{"compound": "amorphous In-Ga-Zn oxide (In:Ga:Zn = 1:2:1)", "system": "Ga atom (bonded to 4 O; 2.55 Å from the defect) at interstitial H (charge -1; as H on metal; nearest metals In at 1.7 Å, Ga at 1.8 Å, Ga at 2.5 Å, Zn at 3.1 Å and Ga at 3.4 Å)", "method": "LAK on r2SCAN geometries", "remark": "such values missed their lab check; a learned potential made the glass; usually not the lowest form at this charge; includes a lasting rearrangement of the glass", "⁷¹Ga QCC (C_Q) [MHz]": 19.1}
{"compound": "am-Ga2O3", "system": "Ga atom (bonded to 4 O; 3.90 Å from the defect) at an O vacancy holding one H (charge +1; as H on metal; the missing O was bonded to 3 Ga; nearest metals Ga at 2.0 Å, Ga at 2.0 Å, Ga at 2.2 Å, Ga at 3.1 Å and Ga at 3.3 Å)", "method": "DFT (r2SCAN)", "remark": "such values missed their lab check; a learned potential made the glass", "⁷¹Ga QCC (C_Q) [MHz]": -19.8, "ηQ": 0.28}